We ran DFT-HSE06 on the Be-Cd pair (Be_In–Cd_In) in indium phosphide (remark: the host may rearrange around Be_In–Cd_In(0)) and found that its metastable acceptor ionization energy (0/-) is 0.48 eV and its metastable transition level ε(0/-) measured down from the CBM is 0.88 eV.

When interstitial Ti in Lu2Ti4O11 (C2/c) is calculated with r2SCAN with HSE06 band edges (remark: further charges may be stable), the transition level ε(4+/3+) measured from the VBM is 3.37 eV, the transition level ε(4+/3+) measured down from the CBM is 1.43 eV, the transition level ε(3+/2+) measured from the VBM is 3.61 eV, the transition level ε(3+/2+) measured down from the CBM is 1.20 eV, the transition level ε(2+/-) measured from the VBM is 4.15 eV and the transition level ε(2+/-) measured down from the CBM is 0.66 eV.